DFT results

DFT (r2SCAN) gives Ta3NbP4 (Cm) an enthalpy of formation of -0.68 eV per atom.
hybrid DFT (HSE06) predicts that Ti substituting for Sc (next to 6 C) in ScAl2CNO (R-3m) (1 in 6) (remark: doubtful: the moment doesn't fit the electron count, so bands are partly filled on this k-mesh) has a calculated widest band gap in the vicinity of the Fermi level of 0.314 eV, a calculated energy separation between the highest filled and lowest empty states of 0.000 eV, a total spin moment per cell of 0.500 Bohr magnetons and a largest local spin magnetic moment μ_spin of 0.303 Bohr magnetons.
DFT (PBEsol) predicts that a gadolinium-on-yttrium substitution (14-fold site) in tetragonal La2Y2O (P4/mmm, No. 123) (1 in 12) has a substitution energy E_sub of 0.07 eV.
DFT (r2SCAN) predicts that trigonal BaMnP2S8(10-10) surface (P-3, No. 147) (10.0 Å film) has an average nearest-neighbor distance ⟨d_NN⟩ of 2.140 Å, a z_max − z_min of the slab's atomic positions of 9.521 Å and a separation of the closest pair of atoms of 1.939 Å.
DFT (r2SCAN) predicts that the (001) surface of BaAgSi (P213) (10.2 Å film) has an electronic DOS in a window of about ±0.2 eV centered on the Fermi energy of 0.563 states/eV per atom.
HSE12s+SOC predicts that a (100)-oriented film of Ta2WMn (about 9 Å thick ({110} on the underlying cubic axes), with Cu for the outermost Mn) has a calculated E_gap of 0.00 eV.
optB88-vdW predicts that cubic Ba2SnTiO6 (Fm-3m, No. 225) has a calculated widest band gap in the vicinity of the Fermi level of 2.879 eV and a calculated energy separation between the highest filled and lowest empty states of 2.879 eV.
PET-OMat-S (machine-learned potential) predicts that monoclinic Lu2Sc2HfN4 (Cm, No. 8) has a bulk modulus K of 157 GPa.
vdW-DF-C09 predicts that a chromium-on-molybdenum substitution (site 1 of 2) in trigonal ZrV3Mo2N6 (P3m1, No. 156) (25% Cr) has an electronic DOS in a window of about ±0.4 eV centered on the Fermi energy of 0.541 states/eV per atom.
DFT (r2SCAN) predicts that tetragonal AgGaAl5 (P4/mmm, No. 123) has an a-axis length of 3.949 Å and a unit-cell edge length c of 7.828 Å.
MACE-MPA-0 (machine-learned potential) gives rhombohedral FeIr2Pd(11-20) surface (R3m, No. 160) (5.4 Å film) a surface energy σ of 2.41 J/m^2.
DFT (r2SCAN) predicts that monoclinic MgZnGa (C2/m, No. 12) has a separation of the closest pair of atoms of 2.500 Å.
hybrid DFT (HSE06) gives tetragonal Y2Au4ZnGa3 (P-4m2, No. 115) an electronic DOS in a window of about ±0.4 eV centered on the Fermi energy of 0.391 states/eV per atom.
r2SCAN+D3(BJ) gives tetragonal Ca4In2O (I41/amd, No. 141) an atomic volume of 23.4 Å3/atom.
r2SCAN+D3(BJ)-ATM predicts that rhombohedral Y3Se2(10-11) surface (R-3c, No. 167) (11.3 Å film) has a calculated E_gap of 0.00 eV.
hybrid DFT (HSE06) predicts that hexagonal TaNbN2(10-10) surface (P-62m, No. 189) (10.3 Å film) has a workfunction of 4.47 eV.
HISS predicts that a neutral gallium antisite on the copper site in orthorhombic TaCuGaAl (Pmmm, No. 47) (32-atom cell) has an electronic DOS in a window of about ±0.4 eV centered on the Fermi energy of 0.183 states/eV per atom.
hybrid DFT (HSE06) gives a phosphorus-on-nitrogen substitution in monoclinic Ba3NF3 (P21/m, No. 11) (1 in 4) a calculated widest band gap in the vicinity of the Fermi level of 2.239 eV and a calculated energy separation between the highest filled and lowest empty states of 2.239 eV.
DFT (PBEsol) gives tetragonal Sr5AgZn4(110) surface (P4/mmm, No. 123) (8.1 Å film) a surface energy σ of 0.62 J/m^2.
DFT (r2SCAN) predicts that Ag substituting for Al in Al6Ge5 (R-3c) (1 in 24) has an a-axis length of 11.48 Å, a unit-cell edge length c of 11.69 Å, a mean distance between the dopant and its 5 nearest neighbours of 2.722 Å and a lattice volume change on a per-atom basis of 0.178 %.
DFT (PBEsol) gives the neutral gold vacancy in rhombohedral YAuO2 (R-3m, No. 166) (28-atom cell) a total spin moment per cell of 0.987 Bohr magnetons and a largest local spin magnetic moment μ_spin of 0.082 Bohr magnetons.
hybrid DFT (HSE06) gives monoclinic Ag2Ga2SSe3(100) surface (C2, No. 5) (16.3 Å film) a calculated minimum direct band gap of 2.111 eV.
PET-OMat-S (machine-learned potential) predicts that orthorhombic Fe4CoNiSn6 (Immm, No. 71) has an enthalpy of formation of -0.03 eV per atom.
MACE-MPA-0 (machine-learned potential) gives the neutral carbon vacancy (next to 1 Ta and 5 Ti) in monoclinic Ti5Ta3C4 (Cm, No. 8) (24-atom cell, from the pure elements) an E_f of 2.59 eV.